Crystal; Space group; Case; Theory; Remark; Result
WC; No. 187; B randomly substituted for C, 24% of C sites, equivalent to 11.8 per 100 total lattice sites; GGA-PBEsol; -; "typical spacing from one boron atom to the closest other boron atom 2.87 Å; typical nearest-neighbor distance from B to C 2.86 Å; typical nearest-neighbor distance from B to W 2.21 Å; typical spacing from one carbon atom to the closest other carbon atom 2.85 Å; typical nearest-neighbor distance from C to W 2.19 Å; typical spacing from one tungsten atom to the closest other tungsten atom 2.84 Å"
Rh; No. 225; boron atoms inserted at random interstitial positions, 12.0 defects per 100 lattice sites; GGA-PBEsol; -; "typical spacing from one boron atom to the closest other boron atom 2.89 Å; typical nearest-neighbor distance from B to Rh 2.00 Å; typical spacing from one rhodium atom to the closest other rhodium atom 2.61 Å"
WSi2; No. 139; B randomly substituted for Si, 18% of Si sites, equivalent to 12.2 per 100 total lattice sites; GGA-PBEsol; -; "typical spacing from one boron atom to the closest other boron atom 2.72 Å; typical nearest-neighbor distance from B to W 2.44 Å; typical nearest-neighbor distance from B to Si 2.46 Å; typical spacing from one tungsten atom to the closest other tungsten atom 3.09 Å; typical nearest-neighbor distance from W to Si 2.52 Å; typical spacing from one silicon atom to the closest other silicon atom 2.56 Å"
NiSi; No. 62; B randomly substituted for Si, 6% of Si sites, equivalent to 3.1 per 100 total lattice sites; GGA-PBEsol; -; "typical spacing from one boron atom to the closest other boron atom 4.54 Å; typical nearest-neighbor distance from B to Si 2.49 Å; typical nearest-neighbor distance from B to Ni 2.08 Å; typical spacing from one silicon atom to the closest other silicon atom 2.61 Å; typical nearest-neighbor distance from Si to Ni 2.26 Å; typical spacing from one nickel atom to the closest other nickel atom 2.62 Å"
amorphous Ru80B20; -; melt-quenched; GGA-PBEsol; a learned potential made the glass; "representative B-to-nearest-B distance 3.04 Å; typical distance from B to its nearest Ru neighbor 2.11 Å; representative Ru-to-nearest-Ru distance 2.53 Å"